Ga2AlSbAs2 in C222 | optB88-vdW (remark: doubtful: it includes the strain energy of another functional's geometry) | energy of mixing from Ga2AlSb3 and Ga2AlAs3 in the F222 structure 26.29 meV/atom